First-principles data

YGe3 (yttrium germanide) (space group Pm-3m, cubic)
functional: DFT (LDA)
remark: without LO-TO splitting
top zone-centre optical mode: 206 cm⁻¹

InGaAl4N3P3 (space group Cm, monoclinic)
functional: SevenNet-l3i5 (machine-learned potential)
remark: without LO-TO splitting
top zone-centre optical mode: 616 cm⁻¹